Simulation summary

crystal & symmetry & system & method & index of refraction of the film at 365 nm & imaginary part of the film's refractive index at 365 nm \\
\hline
W$_{2}$Fe$_{3}$P & P6$_{3}$/mmc, hexagonal & gap: HSE06, wavelength: 365, period: 100, width: 30, height: 150 & PBEsol, with independent particles & 3.33 & 3.33 \\
FeTa$_{3}$S$_{6}$ & P6$_{3}$22, hexagonal & gap: HSE06, wavelength: 365, period: 100, width: 30, height: 150 & r²SCAN, with independent particles & 3.35 & 1.51 \\
Zr$_{4}$Ag$_{2}$O & Fd-3m, cubic & gap: HSE06, wavelength: 365, period: 100, width: 30, height: 150 & r²SCAN, with independent particles & 2.39 & 2.70 \\
Sc3Cu4Ge4 & Immm & gap: HSE06, wavelength: 365, period: 100, width: 30, height: 150 & PBEsol, with independent particles & 2.60 & 2.78 \\
Ba5V5O14 & P-3m1 & gap: own, wavelength: 365, period: 100, width: 30, height: 150 & r²SCAN with the gap of VASP's r²SCAN, with independent particles & 2.23 & 0.11 \\
HfAu & Pm-3m, cubic & gap: HSE06, wavelength: 365, period: 100, width: 30, height: 150 & PBEsol, with independent particles & 2.50 & 1.55 \\
MnAl$_{2}$Si & P4$_{2}$/mnm, tetragonal & gap: own, wavelength: 365, period: 100, width: 30, height: 75 & r²SCAN, with independent particles & 3.95 & 2.27 \\
ZrBi & Cmcm, orthorhombic & gap: HSE06, wavelength: 365, period: 100, width: 30, height: 150 & r²SCAN, with independent particles & 3.19 & 2.60 \\
Hf$_{4}$Fe$_{2}$In$_{5}$ & Pbam, orthorhombic & gap: HSE06, wavelength: 365, period: 100, width: 30, height: 150 & r²SCAN, with independent particles & 2.58 & 3.09 \\
half-Heusler MgPdSb & F-43m, cubic & gap: HSE06, wavelength: 365, period: 100, width: 30, height: 200 & r²SCAN, with independent particles & 3.53 & 2.09 \\
Sc$_{2}$Os$_{5}$B$_{4}$ & Pbam, orthorhombic & gap: HSE06, wavelength: 365, period: 100, width: 30, height: 200 & r²SCAN, with independent particles & 4.19 & 3.00 \\
9R-BaMnO$_{3}$ & R-3m, rhombohedral & gap: own, wavelength: 365, period: 100, width: 30, height: 150 & r²SCAN, with independent particles & 2.89 & 1.09 \\